First-principles data

amorphous HfO$_2$ surface bearing 6.7 OH groups per nm², reaction [C4H10O3Si]H* + Hf(NMe2)4 → [C4H10O3Si]Hf(NMe2)3* + HNMe2 (Hf(NMe2)4 = tetrakis(dimethylamido)hafnium) at a full inhibitor layer of butyltrihydroxysilane (bound by Si(nBu)(OH)3 + OH* → SiC4H11O3* + H2O; 4.2 per nm²), less one molecule per cell,, 1.19 nm² cell, gas at 10 Pa
functional: transition-state theory on ωB97M-V//r2SCAN+rVV10
remark: not checked against measurements; one patch of a glass that a learned potential made; the reference layer relaxed to a lower form; with estimated vibrations
Arrhenius activation energy of the reaction from the adsorbed state at 250 °C: 0.05 eV
log k (base 10, k in s⁻¹) for the surface reaction from the adsorbed state at 250 °C: 9.9
lg(k$_{rev}$/s⁻¹), T = 250 °C: 5.7
log10 of the reactive sticking coefficient at 250 °C: -0.4

amorphous SiO$_2$ surface bearing 4.1 OH groups per nm², reaction O-H* + Al(iBu)3 → O-Al(iBu)2* + isobutane (Al(iBu)3 = triisobutylaluminium) at a full inhibitor layer of (dimethylamino)trimethylsilane (bound by SiMe3(NMe2) + H* → SiC3H9* + C2H7N; 2.8 per nm²), 1.45 nm² cell, gas at 10 Pa
functional: transition-state theory on r2SCAN+rVV10
remark: not checked against measurements; one patch of a glass that a learned potential made; the slab has a lower form; with estimated vibrations
Arrhenius activation energy of the reaction from the adsorbed state at 250 °C: 1.59 eV
lg(A/s⁻¹) for the forward reaction of the adsorbed reactant, T = 250 °C: 11.7
log k (base 10, k in s⁻¹) for the surface reaction from the adsorbed state at 250 °C: -3.6
lg(k$_{rev}$/s⁻¹), T = 250 °C: -14.9
E$_a$,des of the gaseous product at 250 °C (Arrhenius): 0.30 eV
log10 of the prefactor of desorption of the gaseous product in s⁻¹ at 250 °C: 15.3

bare TiN(100), reaction Mo(CO)6 → Mo(CO)5* + CO* at a full inhibitor layer of CF3COOH (bound by CF3COOH → C2O2F3* + ½ H2; 5.6 per nm²), less one molecule per cell,, 1.78 nm² cell, gas at 10 Pa
functional: transition-state theory on r2SCAN+rVV10
remark: not checked against measurements; from a constrained structure, not a true saddle; with estimated vibrations
Arrhenius activation energy of the reaction from the adsorbed state at 250 °C: 0.75 eV
lg(A/s⁻¹) for the forward reaction of the adsorbed reactant, T = 250 °C: 10.6
log k (base 10, k in s⁻¹) for the surface reaction from the adsorbed state at 250 °C: 3.4
log10(forward TOF / s⁻¹) at 250 °C, without the back reaction: -3.6

bare W(110), reaction [C4H9S]* + Hf(MeCp)2Me2 → Me* + [C4H9S]Hf(MeCp)2Me (Hf(MeCp)2Me2 = dimethylbis(methylcyclopentadienyl)hafnium) at a full inhibitor layer of butanethiol (bound by BuSH → C4H9S* + ½ H2; 6.1 per nm²), 1.48 nm² cell, gas at 10 Pa
functional: transition-state theory on r2SCAN+rVV10
remark: not checked against measurements; a structure isn't fully relaxed; an inhibitor lifts off the surface, over an unknown barrier; from a constrained structure, not a true saddle; with estimated vibrations
Arrhenius activation energy of the reaction from the adsorbed state at 250 °C: 4.91 eV
lg(A/s⁻¹) for the forward reaction of the adsorbed reactant, T = 250 °C: 11.3
log k (base 10, k in s⁻¹) for the surface reaction from the adsorbed state at 250 °C: -36.0
log10 of the reactive sticking coefficient at 250 °C: -50.5